Formula; Symmetry; System; Method; Remark; Result
orthorhombic ordered Ga0.5Al0.5Sb; C222; -; rev-vdW-DF2; -; formation enthalpy 0.03 eV/atom
rhombohedral CdPb3S2Se2; R-3m; (11-20) facet, 10.4 Å film; r²SCAN+SOC; -; ionization potential (IP) 4.93 eV
rhombohedral ordered Sn0.5Ge0.5; R3m; point defect Al_Sn (site 1 of 4), 1 in 16; PET-OMat-S (machine-learned potential); -; ΔE_sub 0.06 eV
cubic GeMnRhTi; F-43m; (110) facet, 6.3 Å film; PET-OMat-S (machine-learned potential); -; γ_surf 1.77 J/m2
orthorhombic Au3GaSr2; Pmm2; point defect Al_Ga, 1 in 4; PBEsol; -; ΔE_sub 0.14 eV
monoclinic Cu2InS6Sn2Y; C2; -; PBEsol; -; "directionally averaged hole effective mass (harmonic mean) 0.931 m₀; median energy of optical transitions 3.415 eV; excess enthalpy over a mechanical mixture of Ama2 YCuSnS3 and Ama2 InCuSnS3 4.574 meV atom⁻¹"
Ba2Pt4InSn; P-3m1; (10-10) surface, 4.0 Å film; r²SCAN+SOC; -; electron work function 2.46 eV
orthorhombic La3O12Ti4; Amm2; -; WC; -; DOS near E_F (about ±0.4 eV) 0.243 states/eV per atom
monoclinic Ni7Pd5; C2/m; (100) facet, 11.7 Å film; r2SCAN; -; γ_surf 1.72 J/m2
tetragonal AgAu23Nb8; I4mm; -; r2SCAN; -; DOS near E_F (about ±0.4 eV) 0.516 states/eV per atom
Ni3Te2Se4; C2/m; (110) surface, 14.4 Å film; HSEsol; doubtful: it includes the strain energy of another functional's geometry; γ_surf 0.82 J/m2
orthorhombic GeTe2Y3; Immm; -; r2SCAN; -; "length of lattice vector a 4.274 Å; unit-cell edge length b 6.057 Å; lattice parameter c 13.09 Å; density 5.826 g cm⁻³; mean NN distance 2.953 Å; minimum atomic pair distance r_min 2.864 Å"
monoclinic I2PdTe; P21/m; nanosheet, 2 layers; rev-vdW-DF2; -; ionization potential (IP) 5.68 eV
monoclinic Cu2InS2Se; Cc; (010) facet, 11.6 Å film; LDA; -; computed bandgap 0.00 eV
monoclinic Ni3O6Tl; C2/m; -; r2SCAN; -; V/N 13.3 A^3/atom
VNiGa; P63/mmc; -; r2SCAN; -; "length of lattice vector a 4.120 Å; lattice parameter c 5.102 Å"